DFT results

Vacancy-mediated W diffusion in titanium nitride (TiN) (Fm-3m, No. 225) (replacing titanium, with a titanium-site vacancy as its partner) was studied in RPBE on r2SCAN geometries (remark: not checked against measurements), where its binding energy of the solute–vacancy pair (positive values mean binding) equals 0.23 eV.
Within r2SCAN+rVV10, a surface Si atom (bonded to 4 O; 3.9 Å below the surface's top heavy atom) of amorphous SiO2 with 2.1 OSiMe3 and 2.1 OH per nm² (remark: one small patch, and a learned potential made the glass; the surface is metastable, as it has a lower form) is found to have a d_min(Si–O) of 1.60 Å and a longest Si–O bond length of 1.64 Å.
W((CH3)3CN)2(N(CH3)2)2 adsorbed on Si-terminated tetragonal WSi2(112) was studied in detailed balance with unit sticking on rev-vdW-DF2 (remark: this method missed its lab check on binding energies), where its log10 k_des (s⁻¹) at 200 °C equals -4.9, its log10 k_des (s⁻¹) at 300 °C equals 0.0 and its log10 k_des (s⁻¹) at 400 °C equals 3.4.
S on P's site in zinc-blende GaP (F-43m) (charge +1, no free-carrier scattering, 1e20 defects/cm³, 300 K, relaxation-time approximation) was studied in HSE06 (partly with r2SCAN force constants) + T-matrix and Boltzmann transport (remark: the same calculation in r2SCAN missed its lab check on dopants that give free carriers; the defect's scattering is probably a little low), where its frequency at which the cumulative κL reaches 50% of its total equals 1.9 THz and its phonon mean free path ℓ at which the normalised accumulated κ is 50% equals 840 nm.
gaseous InCl3(NHMe2) (name: trichloro(dimethylamine)indium) was studied in ωB97M-V//ωB97X-D3(BJ), where its cation relaxation energy, E(relaxed) − E(at neutral geometry), for a cation in loosely bound fragments equals -1.68 eV.
A C interstitial adjacent to a C interstitial in 4H-silicon carbide (P6_3mc, No. 186) (4H polytype, charge 0, Cs symmetry, local vibrational mode: the 3rd highest of 7, mainly a stretch of C-C) was studied in PBEsol at r2SCAN's lattice, where its harmonic vibrational wavenumber equals 1318 cm⁻¹.
Within RPBE-D3//r2SCAN+rVV10, Hf(NMe2)4 adsorbed on a free monolayer of WS2 (molecularly adsorbed at 0.72 per nm²) (remark: not checked against measurements) is found to have an adsorption energy, negative when adsorption is favourable of -0.86 eV.
Within r2SCAN+rVV10//rev-vdW-DF2, H loss from SiH4* to give SiH3* and H* on the Si-terminated (112) facet of tetragonal-phase MoSi2 already carrying 12.1 O adatoms per nm² (slab area 1.24 × 10⁻¹⁴ cm² per cell) (remark: not checked against measurements; the surface itself rearranges; the layer has a lower arrangement that the search missed; may include a further rebuilding of the surface) is found to have a reaction energy at infinite separation of the adsorbed species of -0.55 eV.